First-principles data

compound & space group & system & theory & mean outward shift of the defect site's first shell of neighbours [Å] & largest shift of a host atom [Å] \\
\hline
GeSi4 & R-3m & neutral Si-on-Ge antisite, 30-atom cell & GGA-PBE & -0.043 & 0.045 \\